Task: estimate the r2SCAN+rVV10 result for atomic Zr on a single HfS₂ sheet (1T polytype, isolated adatom) (remark: may depend on the cell and k-mesh).
Answer: nearest S neighbor distance at the minimum-energy binding site 2.43 Å, height h at the preferred adsorption site, above the top atom of the clean surface 1.07 Å, Bader charge at the preferred adsorption site 1.46 e and absolute Hirshfeld spin moment of the adatom at its most stable site 1.02 Bohr magnetons